PbSnSeTe [#119] by vdW-DF2 -> calculated band gap 0.00 eV
ε-InSe, neutral Se on the In site (Se_{In}) (site 2 of 2), under +2% of biaxial strain in the (0001) plane, 32-atom cell by PBEsol+D3 (remark: doubtful: the moment doesn't fit the electron count, so bands are partly filled on this k-mesh) -> net spin moment of the cell 0.584 μB, largest spin moment on one atom 0.273 μB